DFT results

Within HSE06 + spin-orbit coupling, the Si0.25Ge0.75–Si0.78125Ge0.21875 heterointerface grown on Si(001) is found to have a conduction band lineup (Si0.78125Ge0.21875 measured from Si0.25Ge0.75) of -0.208 eV, a valence band lineup (Si0.25Ge0.75 measured from Si0.78125Ge0.21875) of 0.556 eV, a calculated band gap of Si0.25Ge0.75 of 0.608 eV and a calculated band gap of Si0.78125Ge0.21875 of 0.956 eV.
the Si0.5Ge0.5–Si0.5Ge0.40625Sn0.09375 heterointerface grown on Si0.5Ge0.5(001) was studied in HSE06 + spin-orbit coupling, where its conduction band lineup (Si0.5Ge0.40625Sn0.09375 measured from Si0.5Ge0.5) equals -0.00312 eV, its valence band lineup (Si0.5Ge0.5 measured from Si0.5Ge0.40625Sn0.09375) equals -0.226 eV, its calculated band gap of Si0.5Ge0.5 equals 0.968 eV and its calculated band gap of Si0.5Ge0.40625Sn0.09375 equals 0.739 eV.
the In0.4375Ga0.5625As0.875P0.125–In0.6875Al0.25Ga0.0625As heterointerface grown on In0.375Al0.625As(001) was studied in HSE06 + spin-orbit coupling, where its conduction band lineup (In0.6875Al0.25Ga0.0625As measured from In0.4375Ga0.5625As0.875P0.125) equals 0.0715 eV, its valence band lineup (In0.4375Ga0.5625As0.875P0.125 measured from In0.6875Al0.25Ga0.0625As) equals 0.0168 eV, its calculated band gap of In0.4375Ga0.5625As0.875P0.125 equals 0.839 eV and its calculated band gap of In0.6875Al0.25Ga0.0625As equals 0.927 eV.
the InAs–In0.25Al0.75As0.6875Sb0.3125 heterointerface grown on InP(001) was studied in HSE06 + spin-orbit coupling, where its conduction band lineup (In0.25Al0.75As0.6875Sb0.3125 measured from InAs) equals 1.11 eV, its valence band lineup (InAs measured from In0.25Al0.75As0.6875Sb0.3125) equals 0.141 eV, its calculated band gap of InAs equals 0.319 eV and its calculated band gap of In0.25Al0.75As0.6875Sb0.3125 equals 1.57 eV.
Within HSE06 + spin-orbit coupling, the InP–Ge heterointerface grown on In0.6875Ga0.3125P(110) (remark: this method failed a lab check: barrier for electrons) is found to have a conduction band lineup (Ge measured from InP) of -0.159 eV. As measured, the interface of Ge with InP has a conduction band offset of 0.04 eV (Ge's edge is the higher, (110) face, amorphous Ge on InP(110), photoemission).
the ZnO–Mg0.125Zn0.875O heterointerface grown on ZnO(10−10) was studied in HSE06 + spin-orbit coupling, where its conduction band lineup (Mg0.125Zn0.875O measured from ZnO) equals 0.159 eV, its calculated band gap of ZnO equals 2.47 eV and its calculated band gap of Mg0.125Zn0.875O equals 2.73 eV.
Within HSE06 + spin-orbit coupling, the Al0.625Ga0.375N–Al0.75Ga0.25N heterointerface grown on AlN(10−10) is found to have a conduction band lineup (Al0.75Ga0.25N measured from Al0.625Ga0.375N) of 0.153 eV, a calculated band gap of Al0.625Ga0.375N of 4.71 eV and a calculated band gap of Al0.75Ga0.25N of 4.99 eV.
Ge/Ge0.875Sn0.125 on Ge0.875Sn0.125(001) was studied in HSE06 + spin-orbit coupling, where its conduction band lineup (Ge0.875Sn0.125 measured from Ge) equals -0.115 eV, its valence band lineup (Ge measured from Ge0.875Sn0.125) equals -0.0425 eV, its calculated band gap of Ge equals 0.401 eV and its calculated band gap of Ge0.875Sn0.125 equals 0.244 eV.